wurtzite AlN, Ga–S complex (Ga(Al)–S(N)), defect charge of -1; r²SCAN (remark: such values missed their lab check); initial-state ΔBE(N 1s) w.r.t. perfect crystal (one atom at r = 2.4 Å from defect center, 3rd highest value of 3 site types at this r): -1.40 eV; N 1s BE(defective) − BE(pristine), initial state only, single atom, 2nd highest value of 3 kinds of site at 2.4 Å from the defect centre: -1.34 eV; nitrogen 1s initial-state core-level shift (CLS) in binding energy with respect to the pristine crystal, for the one atom with the highest value among 3 inequivalent types 2.4 Å from the center of the defect: -0.90 eV; N 1s XPS binding energy shift from the pristine host (initial-state approximation, one atom 3.1 Å away from the defect center): -0.43 eV; initial-state N 1s core-level binding-energy shift relative to the perfect crystal, averaged over 2 atoms 4.1 Å from the defect center: -0.65 eV; N 1s XPS binding energy shift from the pristine host (initial-state approximation, one atom 4.2 Å away from the defect center): -0.91 eV
Ag replacing Co at the coincident-site interface formed by Si-terminated CoSi2(111) and β-Si3N4(0001), substituting on the most compressed Co site, one solute atom per 0.49 nm², matched at 4:1 surface cells, rotated by 0°, Si3N4 strained by -1.2% and -1.2%; r²SCAN (remark: not checked against measurements; an idealized interface, with no sites tried inside the Si3N4; depends on the coverage, as the cell is narrow); solute segregation energy, referenced to a substitutional site in bulk CoSi2 (negative values favour segregation): 0.01 eV
[Mn(H2O)6]³⁺(aq) + H2PO4⁻(aq) ⇌ [Mn(H2PO4)(H2O)5]²⁺(aq) + H2O, ligand, in any protonation state: phosphate; ωB97M-V/SMD//B3LYP-D4 with no outer waters (remark: this method missed its lab check; the method's mean absolute error on like measurements is 9.3 log units); log10 of the stability constant at 25 °C: 15.4; standard molar Gibbs energy of reaction at 25 °C: -87.8 kJ/mol
ordered Hf0.5Zr0.5O2 (space group No. 7), C–Y complex (C(O)–Y(Zr)), ordered alloy, ground-state structure in each charge state; r²SCAN (remark: not checked against measurements); relaxation volume in charge state -1 with the Fermi level at the valence band maximum: 10.1 Å^3; relaxation volume in charge state -1 with the Fermi level at the conduction band minimum: 8.0 Å^3; formation energy shift per percent of tensile biaxial (001) strain, q = -1, at EF = EV: -79 meV/%; strain derivative of the defect formation energy under uniaxial tension along [100], charge state -1, Fermi level at the VBM: -55 meV/%